Calculated properties

Within PBE, ordered Al<sub>0.75</sub>In<sub>0.25</sub>As (P-43m) (under uniaxial strain of +1% in the [110] direction) is found to have a lowest optical-branch frequency at the BZ center (negative for an imaginary mode) of 68.76 cm^-1.
Within PET-OMat-S (machine-learned potential), Fe2 Hf1 O6 Pb1 (R32) is found to have a lowest optical-branch frequency at the BZ center (negative for an imaginary mode) of -235.2 cm^-1.
MgSiNSb (P3m1) (-2% uniaxial strain along [0001]) was studied in PBEsol, where its lowest optical-branch frequency at the BZ center (negative for an imaginary mode) equals 113.7 cm^-1.
Si2 Ta1 Ti1 (Cmmm) was studied in PBEsol, where its lowest optical-branch frequency at the BZ center (negative for an imaginary mode) equals 33.84 cm^-1.
Cd1 I3 K1 (Pm-3m) (under 2 GPa) was studied in PBEsol, where its lowest optical-branch frequency at the BZ center (negative for an imaginary mode) equals -26.61 cm^-1.
C1 Hf1 N2 Ti2 (I4/mmm) was studied in PET-OMat-S (machine-learned potential), where its lowest optical-branch frequency at the BZ center (negative for an imaginary mode) equals 179.3 cm^-1.
Within PBE+D3(BJ), ordered Cs<sub>0.5</sub>Rb<sub>0.5</sub>I (P4/mmm) is found to have a lowest optical-branch frequency at the BZ center (negative for an imaginary mode) of 36.16 cm^-1.
Within PBE, a sheet of ZrS2 (on the lattice of SnS2) is found to have a lowest optical-branch frequency at the BZ center (negative for an imaginary mode) of 145.5 cm^-1.
Within PBE, Al3 As2 P1 (P3m1) is found to have a lowest optical-branch frequency at the BZ center (negative for an imaginary mode) of 68.43 cm^-1, a one-third of the trace of the high-frequency dielectric tensor of 9.027, an orientationally averaged refractive index in the long-wavelength limit of 3.005 and an optical birefringence (extraordinary minus ordinary) of -0.002.
Within PET-OMat-S (machine-learned potential), B1 C2 Ta1 (P6<sub>3</sub>mc) is found to have a lowest optical-branch frequency at the BZ center (negative for an imaginary mode) of -134.6 cm^-1.
tetradymite-type Sb<sub>2</sub>SeTe<sub>2</sub> (R-3m) was studied in SevenNet-l3i5+D3(BJ) (machine-learned potential), where its lowest optical-branch frequency at the BZ center (negative for an imaginary mode) equals 42.74 cm^-1.
ordered In<sub>0.5</sub>Ga<sub>0.5</sub>N (P-4m2) (under uniaxial strain of +1.5% in the [001] direction) was studied in GFN1-xTB (tight binding), where its lowest optical-branch frequency at the BZ center (negative for an imaginary mode) equals 103.3 cm^-1.